According to r²SCAN, Ta on the Hf site (Ta(Hf)) in CsRbAg2HfSe4 in No. 3 (1 in 4) has a length of lattice vector a of 6.320 angstrom, a length of lattice vector b of 6.241 angstrom, a unit cell dimension c of 7.729 angstrom, an average distance from the dopant site to its 4 nearest neighbors of 2.484 angstrom and a relative change in volume per atom of -0.266 %.

At the r²SCAN level, ordered Hf0.5Ti0.5TaO4 in No. 8 shows a length of lattice vector a of 10.69 angstrom, a length of lattice vector b of 3.873 angstrom and a unit cell dimension c of 8.044 angstrom.

At the r²SCAN level, Zr3Pt2AuAl3 in No. 157 shows a length of lattice vector a of 6.844 angstrom and a unit cell dimension c of 4.002 angstrom.

According to r²SCAN, Y8Sn5Bi in No. 82 has a length of lattice vector a of 9.315 angstrom and a unit cell dimension c of 9.304 angstrom.

According to r²SCAN, Se on the Sb site (Se(Sb)) (site 2 of 8) in ordered Ga0.625Al0.375Sb in No. 8 (1 in 24) has a length of lattice vector a of 7.550 angstrom, a length of lattice vector b of 4.356 angstrom, a unit cell dimension c of 28.41 angstrom, an average distance from the dopant site to its 4 nearest neighbors of 2.624 angstrom and a relative change in volume per atom of 0.094 %.

According to r2SCAN+D3(BJ), Bi on the Se site (Bi(Se)) (site 1 of 3) in TaW3Se6Te2 in No. 25 (8.33% Bi) has a length of lattice vector a of 3.415 angstrom, a length of lattice vector b of 13.32 angstrom, a unit cell dimension c of 5.926 angstrom, an average distance from the dopant site to its 3 nearest neighbors of 2.845 angstrom and a relative change in volume per atom of 1.344 %.

According to r²SCAN, Ta on the Ti site (Ta(Ti)) in D019 Ti3In in No. 194 (1 in 18) has a length of lattice vector a of 5.912 angstrom, a unit cell dimension c of 4.773 angstrom, an average distance from the dopant site to its 12 nearest neighbors of 2.942 angstrom and a relative change in volume per atom of 0.051 %.

According to r²SCAN, C on the N site (C(N)) in Hf2GeN in No. 194 (1 in 8) has a length of lattice vector a of 3.242 angstrom, a unit cell dimension c of 13.40 angstrom, an average distance from the dopant site to its 6 nearest neighbors of 2.255 angstrom and a relative change in volume per atom of 0.489 %.

At the r²SCAN level, Au on the Si site (Au(Si)) (10-fold site) in pentatantalum trisilicide in No. 69 (1 in 12) shows a length of lattice vector a of 9.276 angstrom, a length of lattice vector b of 9.279 angstrom, a unit cell dimension c of 11.86 angstrom, an average distance from the dopant site to its 10 nearest neighbors of 2.822 angstrom and a relative change in volume per atom of 1.051 %.

At the r²SCAN level, Zn on the Pt site (Zn(Pt)) in La2Pt2Pd4B in No. 139 (1 in 8) shows a length of lattice vector a of 6.123 angstrom, a unit cell dimension c of 8.441 angstrom, a mean dopant–nearest-neighbour distance of 2.234 angstrom and a relative change in volume per atom of 0.246 %.

According to r²SCAN, Ca on the In site (Ca(In)) in hexagonal InGaO3 (1 in 6) has a length of lattice vector a of 3.357 angstrom, a unit cell dimension c of 12.02 angstrom, an average distance from the dopant site to its 6 nearest neighbors of 2.342 angstrom and a relative change in volume per atom of 1.282 %.

At the r²SCAN level, LaCoGeN in No. 129 shows a length of lattice vector a of 3.857 angstrom and a unit cell dimension c of 8.530 angstrom.